{"compound": "Ba2MgAg3In4", "space_group": "P-4m2", "method": "r2SCAN", "absorption of a small sphere in water (400 to 700 nm) [μm²/μm³]": 29, "absorption of a small sphere in water (700 to 1350 nm) [μm²/μm³]": 5.1}
{"compound": "Zr3CoBi", "space_group": "P21/m", "method": "r2SCAN", "elastic constant (C11) [GPa]": 151, "elastic constant (C12) [GPa]": 80.2, "elastic constant (C13) [GPa]": 65.9, "elastic constant (C22) [GPa]": 133, "elastic constant (C23) [GPa]": 83.0, "elastic constant (C33) [GPa]": 184}
{"compound": "AuSb2O6", "space_group": "P2_1/c", "method": "r2SCAN", "bulk over shear modulus": 2.30, "longitudinal sound speed [km/s]": 5.59, "transverse sound speed [km/s]": 2.93, "mean sound speed [km/s]": 3.28, "Debye temperature [K]": 423, "minimum lattice thermal conductivity [W/(m K)]": 1.2}
{"compound": "Na2ZnGaF8", "space_group": "Cmmm", "method": "r2SCAN", "calculated least direct gap [eV]": 0.49}
{"compound": "LuSeAt", "space_group": "Pmmn", "method": "r2SCAN", "r2SCAN gap without the coupling [eV]": 2.27}
{"compound": "TmCo2Si2", "space_group": "I4/mmm", "method": "r2SCAN", "permittivity at 633 nm (ε1)": -3.4, "permittivity at 633 nm (ε2)": 15}
{"compound": "NaLu(SeO4)2", "space_group": "C2/m", "method": "r2SCAN shifted to the HSE06 gap", "refractive index at 589 nm (at 14° from a)": 1.68, "refractive index at 589 nm (along b)": 1.68, "refractive index at 589 nm (at 15° from c)": 1.71}
{"compound": "HgIn2Ga2Cl6", "space_group": "P-1", "method": "r2SCAN+rVV10", "mean Bader charge (Hg) [e]": 0.02, "mean Bader charge (In) [e]": 0.81, "mean Bader charge (Ga) [e]": 1.14, "mean Bader charge (Cl) [e]": -0.66}
{"compound": "Sc2ZnSn2", "space_group": "P4/mbm", "method": "r2SCAN", "interband ε2 (0.5 eV)": 60, "interband ε2 (0.75 eV)": 38, "interband ε2 (1 eV)": 28, "interband ε2 (1.25 eV)": 25, "interband ε2 (1.5 eV)": 23, "interband ε2 (2 eV)": 26}
{"compound": "Sr4MnPdO8", "space_group": "Cmmm", "method": "r2SCAN+U", "mean Bader charge (Sr) [e]": 1.60, "mean Bader charge (Mn) [e]": 1.99, "mean Bader charge (Pd) [e]": 1.50, "mean Bader charge (O) [e]": -1.23}
{"compound": "AlRuO4", "space_group": "P2_1/c", "method": "HSE06", "calculated least direct gap [eV]": 1.85}
{"compound": "Ir3Au2In8", "space_group": "Cmmm", "method": "r2SCAN", "permittivity at 633 nm (ε1)": -3.2, "permittivity at 633 nm (ε2)": 15}